Calculated properties

According to PBE, MnTe (manganese telluride) (P6₃/mmc, #194) (-1% biaxial strain in the (0001) plane) has a net spin moment of 0.00 μ_B/atom.
At the PBEsol level, MnCoSi (manganese cobalt silicide) (P6₃/mmc, #194) shows a net spin moment of 0.81 μ_B/atom.
According to PBE, intermetallic Cr₃Co₃Bi₂ (P-6m2, #187) has a net spin moment of 0.37 μ_B/atom.
According to PBE, Lu3Fe4Sn4 (Immm) has a net spin moment of 0.80 μ_B/atom.
At the optB88-vdW level, intermetallic FeIr₃ (Pm-3m, #221) (remark: not the ground state) shows a net spin moment of 0.76 μ_B/atom.
At the PBE+U level, Eu₃Pt₄Ge₁₆ (europium platinum germanide) (I4/mmm, #139) shows a net spin moment of 0.30 μ_B/atom.
At the LAK level, CdCoO₃ (cadmium cobalt oxide) (P4/mmm, #123) (started as P4/mbm) shows a net spin moment of 0.52 μ_B/atom.
At the r2SCAN level, Rb2MgFe3F12 (C2/m) shows a net spin moment of 0.24 μ_B/atom.